Simulation summary

According to r2SCAN + SOC, BaMgSnSb2 (Cmc21) (remark: The undoped crystal's own electrons and holes change the coefficient by 10 μV/K or more up to 10²¹ per cm³ at 300 K, up to 10²¹ at 600 K and up to 10²¹ at 900 K, and the second set's often at heavier doping and lower temperature too. Those values, of which some even have their sign reversed, hang on the overlap, and on giving electrons and holes the same relaxation time. r2SCAN can close a real gap. HSE06 gives these bands no gap) has an intrinsic electrical conductivity in the c direction divided by the relaxation time at 300 K of 37 ×10¹⁸ per Ω m s, an intrinsic electrical conductivity in the c direction divided by the relaxation time at 600 K of 38 ×10¹⁸ per Ω m s and an intrinsic electrical conductivity in the c direction divided by the relaxation time at 900 K of 39 ×10¹⁸ per Ω m s.